DFT results

## monoclinic BaGaSnSb₃ in P2₁/m, #11, neutral antimony vacancy (V_Sb) (next to 3 Sn), periodic cell with 24 atoms
AM05 results
electronic DOS in a window of about ±0.4 eV centered on the Fermi energy: 0.310 states/eV per atom